First-principles data

Compound & Case & Method & Remark & E_seg (vs. most stable site in bulk NiAl, negative = bound) [eV] \\
\hline
interstitial O at the asymmetric 52.2° grain boundary (3 -4 0)/(2 -11 10) (Σ75) in CsCl-type NiAl & site ranked 73 of 141 from the most stable by a learned potential, 0.81 solute atoms per nm² & RPBE & not checked against measurements; it moved off that site as it relaxed; may depend on the cell's size & -1.37 \\